First-principles data

[r2SCAN+rVV10] W(110)-(2×1) with 0.5 ML of O in threefold hollow sites, surface W atom (bonded to H, O and 10 W, and to S of the adsorbate; 1.1 Å below the adsorbate-free surface's top heavy atom) beside reacted EtSH (split into C2H5S (on W) and H (on W)), coverage 0.88 per nm² (remark: other products may be lower): W–H bond length = 1.84 Å, W–O bond length = 2.13 Å, shortest W-W bond distance = 2.68 Å, largest bond length d(W–W) = 3.27 Å, r(W_surf–S_ads) = 2.50 Å